We ran vdW-DF-cx on GdLiF₄ (space group I4₁/a) and found that its elastic stiffness constant C33 is 151 GPa, its elastic stiffness constant C44 is 35.8 GPa and its elastic stiffness constant C66 is 21.2 GPa.